Simulation summary

[GGA-PBEsol] C2 Co1 Lu2 Rh1 (Pmmm) (remark: doubtful): energy of formation = -0.44 eV per atom
[rVV10] ZnGe2SnO5 (P3m1): elastic constant C44 = 4.09 GPa, Poisson's ratio (Hill average) = 0.377
[GGA-PBEsol] Al1 Ga1 N1 Sb1 (Pmm2): volume = 18.4 Å³ per atom
[GGA-PBEsol] Br1 Ca1 Cs1 I2 (Pmmm), biaxial ε∥ = +1%, (001) plane: longest distance from Br to its first shell of neighbours = 2.802 Å, strain normal to the (001) plane = -0.607 %
[GGA-PBEsol] Ge3 Si1 (P63mc), under +3% shear between [0001] and [1-100]: mean distance to the nearest neighbour = 2.421 Å, shortest distance from Si to its first shell of neighbours = 2.411 Å, longest distance from Si to its first shell of neighbours = 2.430 Å
[rev-vdW-DF2] B2 N1 P1 (P-6m2): bulk modulus = 91 GPa
[GGA-PBEsol] tetragonal PbTiO3 (P4mm), biaxial ε∥ = -0.75%, (100) plane: lattice constant c = 4.178 Å, density = 8.041 g/cm³, mean distance to the nearest neighbour = 1.996 Å, shortest distance from Ti to its first shell of neighbours = 1.777 Å, longest distance from Ti to its first shell of neighbours = 1.977 Å [lab value: unstrained PbTiO3 (P4mm): density = 7.9 g/cm³ (single crystal); unstrained PbTiO3 (tetragonal, P4mm): a = 3.902, c = 4.147 Å]
[DFT-LDA] KMgYN2 (P-4m2): volume = 20.6 Å³ per atom
[CHGNet 0.3.0+D3(BJ) (machine-learned potential)] wurtzite AlN (P63mc), -0.8% biaxial strain in the (10-10) plane: energy relative to the unstrained cell = 1.086 meV/atom, mean in-plane stress, positive in tension = -1.954 GPa
[DFT-LDA] Ag4 O4 V1 (I-4): energy of formation = -1.13 eV per atom
[optB88-vdW] 2H-WSe2, under uniaxial strain of -1% in the [1-100] direction (remark: doubtful): mean electron mass = 0.46 electron masses
[CHGNet 0.3.0 (machine-learned potential)] Ge1 O6 Si2 (C2): volume = 13.8 Å³ per atom